Computed values

Calculations on Ba6Au3SbAs2 [Immm] with GGA-PBEsol yield a transverse speed of sound in a polycrystal of 1.711 km/s and an elastic Debye temperature of 180.3 K. With GGA-PBEsol, we obtain for Cs3RbF8 [Immm] a transverse speed of sound in a polycrystal of 1.768 km/s and an elastic Debye temperature of 215.4 K. Calculations on CoPt3Al4 [R3] with r²SCAN yield a transverse speed of sound in a polycrystal of 2.570 km/s and an elastic Debye temperature of 356.8 K. With GGA-PBEsol, we obtain for CsRbAgP [Ama2] a transverse speed of sound in a polycrystal of 1.335 km/s and an elastic Debye temperature of 140.4 K.